compound; system; method; remark; harmonic wavenumber of the lowest mode in the band [1/cm]; upper end of the band's harmonic frequency range [1/cm]
hydroxylated α-cristobalite SiO2(101) (single silanols, 4.9 OH/nm²); "band of the bend of OH bonded to Si (mixed with the Si-O stretch of OH bonded to Si; motion of the slab's own bonds; the higher in wavenumber of 2 such; 2 modes per cell) at the reacting site before the step O-SiMe3* + ZrCl4 → O-ZrCl3* + SiMe3Cl (earlier: SiMe3(NMe2) binds at O-H and loses NMe2 as HNMe2), 1.6 nm² cell"; r²SCAN+rVV10; such values missed their lab check in r2SCAN+rVV10; 964; 984